Simulation summary

W self-diffusion along the Σ3 (111)[1-10] symmetric tilt grain boundary in bcc W
functional: r2SCAN
remark: this method missed its lab check
sum of migration energy along [1-10] and any defect formation energy: 2.28 eV
sum of migration energy along [11-2] and any defect formation energy: 2.28 eV
activation energy in the easiest direction minus the bulk value: -3.20 eV

WO2Cl2 + N2H4 → WO(NH2NH)(OH)Cl2 addition transition state in the gas phase, singlet reaction channel
functional: ωB97X-D3(BJ)
interatomic distance R(H-N) of the cleaving bond: 1.31 angstrom
Mayer bond order of the breaking H–N bond: 0.40
bond-forming W···N distance: 2.16 angstrom
Mayer bond order between the bond-forming W and N atoms: 0.95
bond-forming H···O distance: 1.19 angstrom
Mayer bond order between the bond-forming H and O atoms: 0.51

SrTiO3 (perovskite, 4 f.u. cell, 1 Zr in place of Ti), film orientation: (001), biaxial strain: -3%, SG: P4, axes: pseudocubic, a ≤ b
functional: LDA
remark: the same calculation in r2SCAN+rVV10 missed its lab check; for one orientation of the dopants; the cell is polar, so this may be a frozen ferroelectric's response; r2SCAN+rVV10 missed a lab check of how strain shifts anatase's soft mode; omits the quantum motion that keeps real SrTiO3 non-polar
soft-mode wavenumber along a: 146 cm-1
soft-mode frequency (E ∥ b): 146 cm-1
soft-mode frequency along the c axis: 161 cm-1
Δε_soft/ε_ion along a: 0.20
b-axis soft-mode contribution normalized to the b-axis ionic dielectric constant: 0.20
proportion of the ionic dielectric response along c arising from the soft phonon: 0.25

extra Cu atom in borophosphosilicate glass with 3 B and 2 P per 14 Si, q = +2, EF = Eg/2 above the VBM, average of the lowest-energy sites of all cells
functional: DD-PBE0 on r2SCAN geometries
remark: not checked against measurements; the glass is a bond-switching model
solution energy relative to an isolated Cu atom: -1.30 eV

Hf1 O4 Zr1 [Pc, No. 7], manganese substitutional on hafnium (Mn_Hf), total magnetic moment 3 μB for q = 0 and 4 μB for q = -1
functional: DD-r2SCAN
remark: the host also self-traps holes; such values missed their lab check
0 K emission peak width (FWHM) for capture of a VBM hole by the -1 charge state: 0.50 eV

β-Ga2O3 (010), clean surface, reaction Ga* + 3 Hacac(g) → Ga vacancy holding 3 H + Ga(acac)3(g) at a top Ga atom (originally bonded to 3 O), surface unit cell of 1.37 nm²
functional: RPBE//r2SCAN+rVV10
remark: r2SCAN+rVV10 missed its lab check on which materials etch; the surface is metastable, as it has a lower form
overall reaction energy per atom removed: -3.03 eV

O-adsorbed monolayer MoS2 at a coverage of 8.6 O nm⁻², reaction 1/2 O2(g) → O(surface), surface unit cell of 1.40 nm²
functional: rev-vdW-DF2//r2SCAN+rVV10
remark: not checked against measurements; a rebuilt layer, which a real surface needn't reach
mean reaction energy between zero coverage and this coverage: -1.18 eV
avg. reaction energy, initial coverage 5.7 nm⁻², final coverage as stated: -1.43 eV

the fourth transition state in the aqueous cleavage of the Si-O bond of Si(OH)3-OAl(OH)3⁻ (a cluster model of a silicate of Al) by HF with H3O⁺, 3 further explicit waters, etchant at 1 mol/L, its parts already together, associative path; at this point: H transfer
functional: B3LYP-D4/C-PCM
Si–O distance to the leaving group: 1.834 angstrom
imaginary-mode frequency νi (magnitude): 348 cm-1

additional sodium atom in the amorphous MgSiO3 matrix, charge state +1, averaged over the lowest-energy site in each cell
functional: r2SCAN
remark: this method missed its lab check; a learned potential made the glass
dNN of Na: 2.25 angstrom

In-Ga-Zn oxide (amorphous, 2:1:2 metal atomic ratio), In atom (bonded to 5 O; 3.57 Å from the defect) at an O vacancy holding one H (charge +1; as H on metal; the missing O was bonded to 3 In and 1 Ga; nearest metals Ga at 1.9 Å, In at 2.2 Å, In at 2.4 Å, In at 2.5 Å and Ga at 3.4 Å)
functional: r2SCAN
remark: such values missed their lab check, which had only other elements; a learned potential made the glass
¹¹⁵In NQCC (C_Q): -183 MHz
asymmetry parameter of the nuclear quadrupole interaction: 0.74

isolated Cr atom on defective free-standing ML GaSe (one V_Se, upper face)
functional: rev-vdW-DF2 on r2SCAN+rVV10 geometries
remark: not checked against measurements; the highest hop lies on one face, not in the crossing; leaving the opening costs more
Eb for penetration through the sheet, from the most stable site: 2.43 eV

hydrogen-terminated AlN(0001) surface, reaction GaH(g) + H* → GaH2* (insertion in a surface bond) at a surface Al atom, 0.75 ML H coverage, 1.00 nm² surface cell
functional: transition-state theory on RPBE//r2SCAN+rVV10
remark: not checked against measurements
log₁₀ of the first-order rate constant for reaction from the adsorbed state, in s⁻¹, at 1100 °C: 9.0
log₁₀ of the first-order rate constant for reaction from the adsorbed state, in s⁻¹, at 1350 °C: 9.6
log₁₀ of the first-order rate constant for reaction from the adsorbed state, in s⁻¹, at 1600 °C: 10.2